Calculated properties

Task: estimate the DD-PBE0 on HSE06 geometries result for a H–vacancy defect pair (H_i–V_Ga) in zinc-blende gallium arsenide (charge 0, spin 1, about Cs symmetry, nucleus: As with 3 Ga at 2.44 to 2.46 Å, with the most spin, mean of 2 alike) (remark: the ground state is unsure).
Answer: arsenic-75 quadrupolar coupling constant C_Q 45.0 MHz and Voronoi spin population of the atom 0.359 electrons